DFT results

Ge3MoN3 [P-6m2]
functional: r²SCAN
mean atomic volume: 13.9 Å^3/atom

Cs4Mn3(AsF6)F9 [P21/m]
functional: r²SCAN+U
total magnetic moment per atom: 0.00 μ_B/atom

BaNi2HfO6 [Pmna]
functional: r²SCAN+U
highest magnetic moment on any atom: 1.75 μ_B
saturation magnetic polarisation J_s: 0.00 T
absolute DOS spin polarization at E_F: 91 %
energy by which FM order is favored over the best competing order: -7 meV per magnetic atom

W6Fe3Mn12NiNaO36 [P1, #1]
functional: r²SCAN+U
remark: the magnetic order is undecided
highest magnetic moment on any atom: 4.18 μ_B
saturation magnetic polarisation J_s: 0.71 T
energy by which FM order is favored over the best competing order: -32 meV per magnetic atom

La5Ni2As [Cc]
functional: r²SCAN
formation enthalpy: -0.53 eV atom⁻¹

Sc2TlK3S6 [C2/m, #12]
functional: HSE06
computed minimum vertical gap between the valence and conduction bands: 2.26 eV
D_calc: 3.51 g/cm3
energy relative to competing phases: 55 meV atom⁻¹

Ba3Mn3Hg2As3 [P4/nmm]
functional: r²SCAN
computed energy band gap: 0.00 eV

Nb3N5 [C2/m], no spin
functional: r²SCAN
D_calc: 5.58 g/cm3
E_coh per atom: 6.41 eV atom⁻¹

Ni5Nb4Si3 [P21/m, #11]
functional: r²SCAN
formation enthalpy: -0.64 eV atom⁻¹

AuFeTe2 [I-42d, #122]
functional: r²SCAN+rVV10
bulk modulus: 59 GPa

(10-10) Co2Si3 surface [P-3m1, #164], no spin
functional: r²SCAN
surface energy γ: 1.48 J/m²

AlO4N [Pca21, #29]
functional: r²SCAN+rVV10
mean atomic volume: 10.6 Å^3/atom

cupric phosphide (Cu3P2) [R3m, #160]
functional: the learned potential PET-MAD, at its own relaxed structure and not DFT's
MLIP-relaxed volume: 15.16 Å^3/atom
E_f (MLIP energies, MLIP-relaxed geometries): 0.035 eV atom⁻¹
energy relative to competing phases from a machine-learning potential at its own optimized geometries: 147 meV atom⁻¹

Li6O4 [P2/m, #10]
functional: r²SCAN
formation enthalpy: -1.77 eV atom⁻¹

CdCaK2Sb2 [Pmc21, #26]
functional: r²SCAN+rVV10
mean atomic volume: 31.4 Å^3/atom

InSnTe [R-3m]
functional: r²SCAN+rVV10
mean atomic volume: 36.0 Å^3/atom

VGa2CoTe6 [P-3m1, #164]
functional: r²SCAN+rVV10
formation enthalpy: -0.33 eV atom⁻¹

Ru2OBr2Cl4 [Cm, #8]
functional: HSE06
computed energy band gap: 1.15 eV

GaCoRh2 [Fm-3m, #225]
functional: r²SCAN
mean atomic volume: 13.1 Å^3/atom

SnGeSe2 [Pmc21, #26]
functional: AMSET (on r²SCAN's bands)
electron drift mobility in the PV cell: 100.3 cm² V⁻¹ s⁻¹
hole mobility μ_p in the solar cell: 48.1 cm² V⁻¹ s⁻¹

InAu2LaO4 [R3, #146]
functional: r²SCAN
formation enthalpy: -1.74 eV atom⁻¹

V2LiO4 [Imma, #74]
functional: r²SCAN+U
formation enthalpy: -2.49 eV atom⁻¹

Fe3Tl2CsO6 [P321, #150]
functional: r²SCAN+rVV10
mean atomic volume: 16.6 Å^3/atom

SrSb2Te4 [P3121, #152]
functional: r²SCAN+rVV10
D_calc: 5.27 g/cm3
energy relative to competing phases: 53 meV atom⁻¹
E_coh per atom: 3.13 eV atom⁻¹